Simulation summary

Crystal; Symmetry; System; Theory; Substitution energy [eV]
Bi₃Zn₂Ca₂; P1̄; In-on-Bi substitution (next to 1 Bi, 6 Ca and 1 Zn), 1 in every 12 substituted; DFT-LDA; 0.59